breaking of the Si-Sn bond in a cluster model of SiGeSn, SiH2(OH)-SnH3, on reaction with HF in the aqueous phase, 3 additional explicit water molecules, 1 M etchant, associative mechanism
functional: r2SCAN-D4/SMD//B3LYP-D4
remark: this method missed its lab check
Gibbs energy of the product complex relative to the separated reactants (25 °C): -74.1 kJ/mol

glassy Ga2O3, O vacancy holding one H (charge 0; as H on metal; the missing O was bonded to 3 Ga; nearest metals Ga at 1.9 Å, Ga at 2.0 Å, Ga at 2.4 Å, Ga at 3.4 Å and Ga at 3.6 Å)
functional: HSE
remark: not checked against measurements; a learned potential made the glass; it may ionize in a larger cell
energy relative to the mean of the two neighbouring charge states (positive if this form is never stable): 0.32 eV

NO adsorbate layer on the mixed Si–Ti termination of C54 TiSi2(131) (axis convention a < b < c), cell cross-section 1.11 nm^2
functional: RPBE//rev-vdW-DF2
remark: not checked against measurements; lies above a mixture of thinner and denser layers in rev-vdW-DF2
mean adsorption energy per adsorbate (negative if bound) (4.5 per nm²): -2.25 eV

diamond (C), substitutional In dopant, charge state -1, free-carrier scattering neglected
functional: PBEsol (partly with r2SCAN force constants) + T-matrix and Boltzmann transport
remark: the same calculation in r2SCAN missed its lab check on dopants that give free carriers; rough, as it's largely extrapolated to long waves; from a small supercell, whose images affect the defect strongly
lattice thermal conductivity at 300 K (1e21 defects/cm³): 113 W/(m K)

amorphous InGaZnO_x (In/Ga/Zn molar ratio 3/2/1), O atom (bonded to 3 In and 1 Ga; 3.84 Å from the defect) at interstitial H (charge -1; as H on metal; nearest metals Ga at 1.6 Å, In at 2.5 Å, In at 2.7 Å, Ga at 3.2 Å and Ga at 3.3 Å)
functional: HSE06 on r2SCAN geometries
remark: such values missed their lab check; a learned potential made the glass; usually not the lowest form at this charge; includes a lasting rearrangement of the glass
quadrupole coupling C_Q of ¹⁷O: -2.39 MHz

H-passivated Si(110) (one H per top Si atom) in which 9.6 H/nm² have been swapped for Cl, removal of one surface atom as SiCl4(g), 1.25 nm^2 surface supercell
functional: HSE06//r2SCAN+rVV10
remark: not checked against measurements; an upper bound
removal energy (at the easiest site found, with any ligands taken from the surface): 2.42 eV

Br-substituted, initially bare wurtzite ZnO(10-10) (1.5 O nm⁻² removed, 2 Br added per O removed), 1.34 nm^2 surface supercell
functional: r2SCAN+rVV10
highest occupied level of the slab (relative to vacuum): -6.41 eV
lowest unoccupied level of the slab (relative to vacuum): -5.07 eV

bare α-Al2O3(0001), surface O atom (bonded to Al, and to Mo of the adsorbate; 0.9 Å above the adsorbate-free surface's top heavy atom) beside intact adsorbed MoOCl4, coverage 0.73 per nm²
functional: PBEsol ΔSCF on r2SCAN+rVV10 geometries
remark: its lab check passed, but had no case like this; partly dissociated, with a bond stretched by over 18%; a bond of the surface opens; less sure, as electrons probably drifted into a level that the hole pulls down
core-level O 1s binding energy (from the vacuum level of the adsorbate-free surface, calibrated to one measured line): 536.84 eV
core-level O 1s binding-energy shift (relative to the substrate's own line): 1.38 eV

substrate-free film of 6 cation planes cut parallel to (110) from a halite-type AlN crystal (Fm-3m), bare surfaces
functional: r2SCAN+rVV10
remark: not checked against measurements
surface energy (mean of both faces): 3.79 J/m2
energy relative to the bulk wurtzite (P63mc) phase: 1193.5 meV per cation
energy of the crystal that it was cut from relative to the bulk wurtzite (P63mc) phase: 289.1 meV per cation
magnitude of the difference between its faces' vacuum levels: 0.01 eV

tetragonal rutile SnO2, W–vacancy pair moving on the Sn sublattice, path: the lowest for long-range travel along one line, charge -2
functional: r²SCAN
remark: not checked against measurements
migration barrier at a hydrostatic volume change of -1.5%: 4.005 eV
migration barrier at a hydrostatic volume change of +1.5%: 3.953 eV
migration barrier at -2% biaxial strain in the (001) plane: 4.008 eV
migration barrier at +2% biaxial strain in the (001) plane: 3.770 eV
migration barrier at -1% strain under uniaxial stress along [100] in the most favourable orientation: 3.890 eV
migration barrier at +1% strain under uniaxial stress along [100] in the most favourable orientation: 3.871 eV

the reactant complex of the gas-phase protolysis ZnCl2 + N2H4 → Zn(NH2NH)Cl + HCl, singlet
functional: ωB97M-V//ωB97X-D3(BJ)
remark: not checked against measurements
enthalpy at 298 K relative to the separated reactants: -98.1 kJ/mol

surface reaction CH2CHCH2_ads → CH2CHCH_ads + H_ads on RhAl(110), Al/Rh termination
functional: harmonic transition-state theory on r2SCAN+rVV10//rev-vdW-DF2
remark: the same calculation in rev-vdW-DF2 missed its lab check on barriers
log10 of the forward rate constant in s⁻¹ (200 °C): 3.7
log10 of the forward rate constant in s⁻¹ (300 °C): 5.3
log10 of the forward rate constant in s⁻¹ (400 °C): 6.4
log10 of the backward rate constant in s⁻¹ (300 °C, per site at unit coverages): 7.9

4H-SiC, substitutional Pt on the Si site, Si(h) site, total magnetization 3 μ_B (q = -1) and 2 μ_B (q = -2)
functional: DD-r2SCAN + one-dimensional multiphonon theory with HSE06 coupling
remark: such values missed their lab check badly, and real capture can be far faster
direct multiphonon capture cross-section at 300 K (electron capture at charge -1): 6.8e-18 cm²

low-density a-InGaZnO4 model with ρ = 5.53 g·cm⁻³, O atom (bonded to 2 In and 2 Zn; 3.59 Å from the defect) at interstitial H (charge +1; as a hydroxyl; nearest metals Zn at 2.3 Å, Ga at 2.5 Å, In at 2.6 Å, Zn at 2.8 Å and In at 2.9 Å)
functional: r²SCAN
remark: such values missed their lab check; a learned potential made the glass
quadrupole coupling C_Q of ¹⁷O: 3.59 MHz
field-gradient asymmetry η: 0.82

low quartz (SiO2), complex formed by substitutional C on the O site and substitutional C on the Si site, charge 0, atom: Si with 3 O at 1.62 to 1.64 Å and 1 C at 1.88 Å, 1.3 Å from the defect
functional: r²SCAN
Bader charge of Si (ground state): 3.13 e
change in the Bader charge of Si (from the perfect crystal): -0.10 e

otherwise H-terminated Ge(001)-(2×1), reaction SiH3* + H* → SiH2* + H2(g) (elimination from an adsorbed fragment; the group's H leaves with the other site's H) at the two atoms of one dimer (Ge-SiH3 and Ge-H), periodic surface cell, 2.56 nm²
functional: HSE06-D3(BJ)//r2SCAN+rVV10
remark: not checked against measurements; a structure isn't fully relaxed; the path's product lies well above the lowest
reaction energy (to the separated products): 2.38 eV
desorption energy of the gaseous product: 0.05 eV

reactant complex (RC) for the ligand-exchange reaction MoF6 + AlCl3 → MoClF5 + AlCl2F in the gas phase, multiplicity: singlet
functional: ωB97X-D3(BJ)
Mo-F distance (bond that the reaction breaks): 1.94 Å
Mo-F Mayer bond order (bond that the reaction breaks): 0.55
Al-Cl distance (bond that the reaction breaks): 2.10 Å
Al-Cl Mayer bond order (bond that the reaction breaks): 1.17
Mo-Cl distance (bond that the reaction forms): 4.09 Å
Mo-Cl Mayer bond order (bond that the reaction forms): 0.03

single Na atom on freestanding pristine monolayer SnS2 in the 1T phase
functional: r2SCAN+rVV10
remark: not checked against measurements
barrier to pass through the sheet from where it lands: 4.02 eV

reaction 2 NiCp2(g) + Si3H8(g) → Ni2Si(s) + 2 cyclo[CH(SiH3)CHCHCHCH](g) + 2 CpH(g)
functional: rev-vdW-DF2
remark: this method missed its lab check, putting depositions too far uphill
electronic reaction energy: -3.82 eV
reaction free energy with each gas at 1 bar (200 °C): -4.26 eV
reaction free energy with each gas at 1 bar (300 °C): -4.38 eV
reaction free energy with each gas at 1 bar (400 °C): -4.48 eV

V_O defect in amorphous In-Ga oxide, In/Ga = 3/1, averaged over sites
functional: DD-PBE0 + transition-state theory with r2SCAN prefactors
remark: a learned potential made the glass; not checked against measurements; only 9 of 32 sites gave a value; in r2SCAN it would probably ionise first at most sites; a larger cell would probably lower r2SCAN's barrier at most sites
log10 of the lowest-barrier hop's rate per second (charge 0, the vacancy moves, at 100 °C): -13.9
log10 of the lowest-barrier hop's rate per second (charge 0, the vacancy moves, at 250 °C): -5.9
log10 of the lowest-barrier hop's rate per second (charge 0, the vacancy moves, at 400 °C): -1.4

isolated neutral N–Os atom pair, lowest state found, impact parameter b = 0, vs. E_cm
functional: scalar-relativistic CCSD(T)
remark: not checked against measurements; lacks spin-orbit coupling, which matters here
distance of closest approach (at 1 eV): 1.290 Å
distance of closest approach (at 3 eV): 1.257 Å
distance of closest approach (at 10 eV): 1.172 Å
distance of closest approach (at 30 eV): 1.038 Å
distance of closest approach (at 100 eV): 0.848 Å

wurtzite Al0.67Sc0.33N doped with 16.7% In on the cation sites, zero pressure, one Al24Sc16In8N48 SQS
functional: HSE
static permittivity perpendicular to c (at fixed strain): 9.69
static permittivity along c (at fixed strain): 12.86

one Pt atom on free-standing graphene with a four-atom hole (one C and its three neighbours) whose 6 rim atoms each carry one H
functional: HSE06+rVV10 on r2SCAN+rVV10 geometries
remark: not checked against measurements; an electronic state is unsure; leaving the opening costs more
barrier to pass through the sheet from where it lands: 0.98 eV

scandium-doped TiO2 anatase (2 Sc in place of titanium and 1 vacant oxygen site in 8 formula units), minimum-energy configuration among those examined, symmetry P1, at zero applied stress
functional: DD-PBE0 on r2SCAN+rVV10 geometries
remark: not checked against measurements; the anatase cell is probably only metastable; the anatase cell is partly reconstructed
computed band gap: 4.60 eV

cubic GaP, substitutional Zn on the Ga site, most favourable atomic arrangement for each defect charge
functional: DD-r2SCAN
remark: not checked against measurements
relaxation volume (charge -1, Fermi level at the valence band top): -0.8 Å³
relaxation volume (charge -1, Fermi level at the conduction band bottom): 2.1 Å³
slope of the formation energy with tensile biaxial strain in the (001) plane (charge -1, Fermi level at the valence band top): 5 meV/%
slope of the formation energy with tensile strain under uniaxial stress along [110] (charge -1, Fermi level at the valence band top): 3 meV/%

reaction cyclo[C(CH3)CH2CH2CH2CH2]* → cyclo[C(CH3)CH2CH2CH2CH]* + H* on Si-terminated ZrSi2(021) (axes c < a < b)
functional: RPBE//rev-vdW-DF2
remark: not checked against measurements
reaction energy (each species adsorbed separately): 0.22 eV

gaseous GeH3Cl⁻, doublet, anion of: chlorogermane
functional: ωB97X-D3(BJ)
largest H-Ge-H angle: 105 degrees

amorphous In-Zn-O with In:Zn = 1:2, O atom (neighbours Zn at 1.99 Å (which has 4 O), Zn at 1.99 Å (4 O), Zn at 1.99 Å (4 O), In at 2.28 Å (6 O); H at 2.17 Å; 2.17 Å from the defect) at interstitial H (charge 0; as H on metal; nearest metals Zn at 1.7 Å, In at 2.0 Å, Zn at 2.3 Å, In at 2.8 Å and In at 2.9 Å)
functional: HSE06 on r2SCAN geometries
remark: a learned potential made the glass; the structure isn't a minimum in HSE06; this form is never the stable one in HSE06
isotropic ¹⁷O hyperfine coupling: -37.0 MHz
principal ¹⁷O hyperfine value (smallest in size): -5.0 MHz
principal ¹⁷O hyperfine value (middle in size): -5.0 MHz
principal ¹⁷O hyperfine value (largest in size): -100 MHz

first transition state in the aqueous cleavage of the B-N bond of B(OH)2-NHB(NH2)2 (a cluster model of boron nitride) by OH⁻, 3 further explicit waters, etchant at 1 mol/L, associative path; at this point: B-O forms and H transfer
functional: ωB97M-V/SMD//B3LYP-D4
B-N Wiberg bond order (bond to the leaving group): 0.89
intrinsic atomic orbital charge on the central B: 0.85 e
intrinsic atomic orbital charge on the leaving N: -0.88 e
B-O Wiberg bond order (forming bond): 0.35

ionizing collision of an electron with a free NbOBr2 molecule producing NbBr2 + O⁺ + 2e
functional: r2SCAN-D4//ωB97X-D3(BJ)
remark: not checked against measurements
thermochemical threshold energy at 0 K: 21.15 eV

the reaction SiH(CH3)2* → Si(CH3)2* + H* on Cu(111)
functional: harmonic transition-state theory on RPBE//rev-vdW-DF2
log10 of the forward rate constant in s⁻¹ (200 °C): 10.4
log10 of the forward rate constant in s⁻¹ (300 °C): 11.0
log10 of the forward rate constant in s⁻¹ (400 °C): 11.4
log10 of the backward rate constant in s⁻¹ (300 °C, per site at unit coverages): 11.3

gaseous CuCp(PMe3), name: (cyclopentadienyl)(trimethylphosphine)copper
functional: ωB97X-D3(BJ)
Cu-C distance (center to ligand): 2.223 Å
Cu-P distance: 2.136 Å
Cp-Cu-P angle: 180 degrees